First-principles data

With PBE0, we obtain for Ag1 C2 Na1 [P4/mmm, no. 123] a bulk elastic modulus of 38 GPa.
With PET-OMAD-S (machine-learned potential), we obtain for Ca2 Rh1 Si1 [Amm2, no. 38] a bulk elastic modulus of 50 GPa.
With DFT-PBEsol, we obtain for Pd1 Ru1 Sc2 [P4/mmm, no. 123] a bulk elastic modulus of 142 GPa.
Calculations on C1 Ge1 Ta1 Zr1 [P6̄m2, no. 187] with DFT-PBEsol yield a bulk elastic modulus of 190 GPa.
With DFT-PBEsol, we obtain for CdSc2O4 [P-42m] a bulk elastic modulus of 76 GPa.
Calculations on Au1 Br2 Cl1 Rb4 [P2/m, no. 10] with PET-OMAD-S (machine-learned potential) yield a bulk elastic modulus of 14 GPa.
Calculations on Br6 Ca2 Pb1 [C2/m, no. 12] with HSE06+D3(BJ) yield a bulk elastic modulus of 19 GPa.
Calculations on Na2TaBiO6 [R3] with SevenNet-l3i5+D3(BJ) (machine-learned potential) yield a bulk elastic modulus of 132 GPa.
Calculations on Cu1 Mg1 Sc1 [I4mm, no. 107] with DFT-PBEsol yield a bulk elastic modulus of 63 GPa.
With DFT-PBEsol, we obtain for Cu3 Nb1 Ni3 Ru3 Ta2 [P1̄, no. 2] a bulk elastic modulus of 243 GPa.
With hybrid DFT (HSE06), we obtain for Nb1 Sn1 Zr1 [I4/mmm, no. 139] a bulk elastic modulus of 136 GPa.
Calculations on Au1 Ba2 La1 O6 [Fm3̄m, no. 225] with PET-MAD-S 1.6+D3(BJ) (machine-learned potential) yield a bulk elastic modulus of 119 GPa.
With PET-OMAD-S (machine-learned potential), we obtain for BeCd2ZnS4 [R3m] a bulk elastic modulus of 68 GPa.
With hybrid DFT (HSE06), we obtain for F6 In1 Na1 Zr1 [P312, no. 149] a bulk elastic modulus of 20 GPa.
With DFT-PBEsol, we obtain for BaCd2AgGe [I4mm] a bulk elastic modulus of 56 GPa.
Calculations on Al2 Fe3 Si1 [P3̄m1, no. 164] with DFT-PBEsol yield a bulk elastic modulus of 216 GPa.